| crystal | symmetry | case | theory | remark | result |
|---|---|---|---|---|---|
| gaseous Ir(hfac)(cod) | - | name: (1,5-cyclooctadiene)(hexafluoroacetylacetonato)iridium | ωB97M-V//ωB97X-D3(BJ) | not checked against measurements | IE_v 7.55 eV; adiabatic IP 7.37 eV; vertical first electron affinity 1.26 eV; adiabatic electron affinity 1.74 eV; vertical detachment energy of the anion 2.06 eV |
| amorphous InGaZnO4 (cooled at 3 K/ps) | - | - | r2SCAN | a learned potential made the glass; sensitive to soft modes | ionic part of the static dielectric constant 9.2 |
| MnP-type NiSi with Al substituted on Ni sites at the (110) twin boundary | - | one segregated atom for every 0.68 nm² of boundary | PBEsol | not checked against measurements; the fracture surfaces are metastable; a lower, rearranged form isn't counted | ΔW_sep per solute atom (Rice-Wang), solute at the most stable site of either fracture surface, negative for embrittlement -1.77 eV |
| gas-phase reaction HN(CH3)2 + SiH(NH2)3 → H2 + Si(NH2)3(N(CH3)2) | - | second reactant: a molecular model of a hydride on nitride; surface modeled: silicon nitride | transition-state theory with Eckart tunneling on CCSD(T)//ωB97X-D3(BJ) | not checked against measurements | log10 k_HPL at 100 °C (k in cm³/molecule/s) -31.3; log10 k_HPL at 200 °C (k in cm³/molecule/s) -28.1; log10 k_HPL at 300 °C (k in cm³/molecule/s) -25.9; log10 k_HPL at 400 °C (k in cm³/molecule/s) -24.3 |
| initially bare α-quartz SiO2(0001), closed by siloxane bridges, after adsorbing 7.0 HCl per nm² | - | 1.44 nm² cell | r²SCAN+rVV10 | a rebuilt layer, which a real surface needn't reach; from a provisional projection | bond-averaged H-O ICOHP for added H atoms with O coordination number 1 -9.11 eV; ICOBI_avg (H–O) for added H with 1 H–O bonds 0.75 |
| wurtzite gallium(III) nitride | P6₃mc | vacant N site neighboring a Mg atom occupying a Ga lattice site, energetically preferred configuration in each charge state | HSE06 | its two charges lie on unlike sites or axes; not checked against measurements | (0/2+) CTL above the VBM 0.81 eV; shift per unit pressure of the (+2/0) defect level measured from the valence band edge, E_T − E_V -37 meV/GPa; rate of change with pressure of E_C − E_T for the (+2/0) level 75 meV/GPa |
| model native oxide of Cu: Cu₂O(100), bridging OH coverage 5.6 per nm² | - | reaction [C4H9S]* + Ru(tmm)(CO)3 → [C4H9S]Ru(tmm)(CO)2* + CO (Ru(tmm)(CO)3 = tricarbonyl(trimethylenemethane)ruthenium) at a full inhibitor layer of butanethiol (bound by BuSH + OH* → C4H9S* + H2O; 5.6 per nm²), cell footprint 1.43 nm², gas pressure set to 10 Pa | transition-state theory on r²SCAN+rVV10 | not checked against measurements; from a constrained structure, not a true saddle; with estimated vibrations | Arrhenius activation energy of the reaction from the adsorbed state at 250 °C 5.96 eV; log₁₀ of the Arrhenius prefactor for the surface reaction starting from the adsorbed state, in s⁻¹, at 250 °C 12.9; log k (base 10, k in s⁻¹) for the surface reaction from the adsorbed state at 250 °C -44.6; log10 γ (γ = reaction probability per collision) at 250 °C -59.5 |
| gas-phase reaction As(SiH3)3 → As(SiH3)2 + SiH3 | - | - | ωB97M(2)//PBE0-D3(BJ) | - | bond strength as the dissociation enthalpy at T = 298 K 289.0 kJ/mol |
| β-silicon nitride | - | C atom occupying a Si lattice site neighboring a C atom occupying a Si lattice site, charge +1, spin 1/2, about Cs symmetry, nucleus: Si with 4 N at 1.72 to 1.76 Å, 3.11 Å from the atom with the most spin, mean of 2 alike | DD-PBE0 on HSE06 geometries | the isotropic part lacks core polarization | ²⁹Si Fermi contact term 2.92 MHz; ²⁹Si anisotropic HFCC A_aniso (A∥ = A_iso + 2A_aniso) -0.59 MHz |
| gaseous Zr(OtBu) | - | name: (tert-butoxo)zirconium | B2GP-PLYP-D3(BJ)//ωB97X-D3(BJ) | not checked against measurements; spin-contaminated | IE_v 5.78 eV; adiabatic IP 5.71 eV; vertical first electron affinity 0.08 eV; adiabatic electron affinity 0.21 eV; vertical detachment energy of the anion 0.38 eV |
| Pmn21-HfO₂ (polar orthorhombic) as a freestanding (011) slab 5 cation layers thick | - | 3.4 × 5.1 × 3.8 Å cell setting, +1.5% equibiaxial strain, adsorbate-free | one-shot HSE06 on r²SCAN+rVV10 orbitals and geometries | this method missed its lab check; the k-mesh can miss a band edge | IP (bulk VBM, P⁺ surface) 8.39 eV; IE from the bulk valence band edge (P⁻ face) 8.39 eV |
| the gas-phase dissociative ionization e⁻ + CCl2Br2 → CClBr2 + Cl⁺ + 2 e⁻ | - | - | PBE0-D3(BJ)//ωB97X-D3(BJ) | - | thermodynamic threshold (T = 0 K) 15.76 eV |